Computed values

When the (11-20) surface of Fe3Co2Ni (P3m1) (7.3 Å film) is calculated with GGA-PBEsol (remark: not the ground state), the density of states within about 0.2 eV of the Fermi level is 1.161 states/eV per atom, the spin polarisation near the Fermi level is -55.37 % and the largest spin moment on one atom is 2.933 μB.
We ran optB86b-vdW on Sb substituting for Hf in SrHfO3 (R-3c) (1 in 6) (remark: doubtful: it includes the strain energy of another functional's geometry) and found that its substitution energy is 7.8 eV.
When an Au-for-Pt substitution in SrPt2GaAl (I-4m2, No. 119) (1 of 10 replaced) is calculated with r²SCAN, the substitution energy is 0.8 eV.
When a neutral Be-on-B antisite (site 3 of 3) in BeB2C2 (Pmmn) (40-atom cell, from the pure elements) is calculated with PET-MAD-S 1.6 (machine-learned potential), the formation energy is 2.6 eV.
We ran MS1 on TaPd(1 0 0) (P4/nmm, No. 129) (6.6 Å thick film) and found that its work function is 4.0 eV.
We ran PET-MAD-S 1.6 (machine-learned potential) on KCd2Zn2As3 (R-3m, No. 166) (remark: without LO-TO splitting) and found that its highest zone-center phonon is 229 cm⁻¹.
When PdNi3(10-10) (R-3m, No. 166) (3.7 Å thick film) is calculated with PBEsol+SOC, the density of states within about 0.2 eV of the Fermi level is 1.931 states/eV per atom, the largest spin moment on one atom is 0.841 μB and the largest orbital moment on one atom, in size is 0.097 μB.
We ran r2SCAN+SOC on NbVMo2B4 (Amm2, No. 38) and found that its density of states within about 0.4 eV of the Fermi level is 0.402 states/eV per atom.
We ran HSE06 on Sr2SiF8(0 0 1) (C2/m, No. 12) (13.1 Å thick film) and found that its mean distance to the nearest neighbour is 1.916 Å, its distance between the film's outermost nuclei is 11.36 Å and its shortest distance between two atoms is 1.655 Å.
When the (110) surface of PtNi4 (I4/m) (4.0 Å film) is calculated with r²SCAN, the mean distance to the nearest neighbour is 2.374 Å, the distance between the film's outermost nuclei is 2.922 Å and the shortest distance between two atoms is 2.345 Å.
When a Sn-for-Al substitution (site 1 of 3) in ordered Ga0.625Al0.375As0.875Sb0.125 (Pm, No. 6) (1 of 6 replaced) is calculated with r2SCAN+SOC (remark: doubtful: it includes the strain energy of another functional's geometry), the substitution energy is 1.9 eV.
We ran GGA-PBEsol on a Sb-for-Si substitution in MoNi2Si2 (P4/mbm, No. 127) (1 of 12 replaced) and found that its substitution energy is 2.6 eV.
When a neutral Ga vacancy (site 1 of 2) in HgGa2S2Se2 (P1) (35-atom cell) is calculated with GGA-PBEsol, the calculated gap between filled and empty levels is 0.017 eV.
We ran r²SCAN on Hf substituting for Sc in ScCu2Al3 (P6/mmm) (16.7% Hf) and found that its lattice constant a is 5.200 Å, its lattice constant c is 3.972 Å, its mean distance from the doped site to its 18 nearest neighbours is 3.163 Å and its change in volume per atom is -0.436 %.
We ran r2SCAN+rVV10 on MgMnBi2S4Cl2(0 1 0) (C2/m, No. 12) (3.8 Å thick film) (remark: not the ground state) and found that its magnetic moment is 0.5 μB per atom.
When Ta3S5 (P1, No. 1) is calculated with LDA (remark: doubtful: it includes the strain energy of another functional's geometry), the formation energy is -1.3 eV per atom.